rev-vdW-DF2//r2SCAN+rVV10 run on initially bare 4H-SiC(11-20), after adsorbing 0.9 HF per nm², removal of one surface atom as SiF(g), 1.07 nm² cell (remark: not checked against measurements; an upper bound) finished: energy cost of removal at the easiest site found, with any ligands abstracted from the surface = 8.43 eV